{"compound": "KBa2VO5", "space_group": "Cc", "method": "r2SCAN meta-GGA", "magnetic moment per atom [μB/atom]": 0.00}
{"compound": "SnSiS₃", "space_group": "Pna2₁", "method": "r2SCAN+rVV10", "magnetic moment per atom [μB/atom]": 0.00}
{"compound": "intermetallic RaPd₂", "space_group": "Fd3̄m", "method": "DFT (PBE)", "magnetic moment per atom [μB/atom]": 0.00}
{"compound": "BaAcTl2", "space_group": "Fm-3m", "method": "r2SCAN+rVV10", "magnetic moment per atom [μB/atom]": 0.00}
{"compound": "yttrium hydride (YH)", "space_group": "P4₂/mmc", "method": "r2SCAN+rVV10", "magnetic moment per atom [μB/atom]": 0.00}
{"compound": "Cs₂GeCl₆", "space_group": "Fm3̄m", "method": "vdW-DF-cx", "magnetic moment per atom [μB/atom]": 0.00}
{"compound": "MgMoO₄·H₂O", "space_group": "C2/c", "method": "r2SCAN meta-GGA", "magnetic moment per atom [μB/atom]": 0.00}
{"compound": "Nb₈AsSe", "space_group": "P2₁/m", "method": "r2SCAN meta-GGA", "magnetic moment per atom [μB/atom]": 0.00}